DFT results

Formula	Space group	Functional	Result
Cs2Ce2TiS6	C2/m	r2SCAN+rVV10	magnetisation 0.070 T; spin polarisation at Fermi level 100 %
Ti₂CrCoIr₂Ga₂	P4̄m2	r²SCAN	magnetisation 0.10 T; spin polarisation at Fermi level -93 %
K2PtNp3O12	R-3m	r2SCAN+U	magnetisation 0.037 T
La₃GeP	Pmmn	r2SCAN+rVV10	magnetisation 0.054 T; spin polarisation at Fermi level -4 %